Simulation summary

hydroxylated α-cristobalite SiO2(101) (single silanols, 4.9 OH/nm²), O atom (in C3H9O4Si; bonded to O and C; accepting an H bond from O) of the adsorbed product of the step O-SiMe2(OMe)* + O3 → O-SiMe(OMe)(OOOMe)* (earlier: SiMe2(OMe)2 binds at O-H and loses OMe as MeOH), coverage 0.61 per nm² / HSE06 ΔSCF on r²SCAN+rVV10 geometries (remark: its lab check passed, but had no case like this; the product may have lower forms) / core-level O 1s binding energy (from the vacuum level of the adsorbate-free surface, calibrated to one measured line) 540.02 eV / core-level O 1s binding-energy shift (relative to the substrate's own line) 2.07 eV
bare α-Al2O3(0001), surface O atom (bonded to W of the adsorbate; 4.6 Å above the adsorbate-free surface's top heavy atom) beside reacted WCl6 (split into Cl5OW (with O from the slab, on Al) and Cl (on Al)), coverage 0.73 per nm² / HSE06 ΔSCF on r²SCAN+rVV10 geometries (remark: its lab check passed, but had no case like this; other products may be lower; less sure, as electrons probably drifted into a level that the hole pulls down) / core-level O 1s binding energy (from the vacuum level of the adsorbate-free surface, calibrated to one measured line) 537.25 eV / core-level O 1s binding-energy shift (relative to the substrate's own line) 2.02 eV
monoclinic HfO2(001) after amination, with bridge-bonded NH2 at 3.8 nm⁻² and bridge-bonded OH at 3.8 nm⁻², surface O atom (bonded to 2 Hf, and to C of the adsorbate; accepting an H bond from O; 0.3 Å below the adsorbate-free surface's top heavy atom) beside intact adsorbed CO2, coverage 0.95 per nm² / r²SCAN ΔSCF on r²SCAN+rVV10 geometries (remark: its lab check passed, but had no case like this; the surface is metastable, as it has a lower form; at best metastable, as a reacted form is lower) / core-level O 1s binding energy (from the vacuum level of the adsorbate-free surface, calibrated to one measured line) 536.15 eV / core-level O 1s binding-energy shift (relative to the substrate's own line) 1.44 eV / initial-state part of the O 1s shift (relative to the substrate's own line) 0.88 eV / final-state (screening) part of the O 1s shift (relative to the substrate's own line) 0.56 eV
hydroxylated monoclinic ZrO2 (-111) facet with 4.5 μ-OH groups per nm², surface O atom (bonded to H and Zr, and to Hf of the adsorbate; donating an H bond to O; 0.9 Å above the adsorbate-free surface's top heavy atom) beside reacted Hf(NEt2)4 (turned into C16H41HfN4 (with H from the slab, on O)), coverage 0.56 per nm² / PBEsol ΔSCF on r²SCAN+rVV10 geometries (remark: its lab check passed, but had no case like this; other products may be lower) / core-level O 1s binding energy (from the vacuum level of the adsorbate-free surface, calibrated to one measured line) 535.61 eV / core-level O 1s binding-energy shift (relative to the substrate's own line) 0.79 eV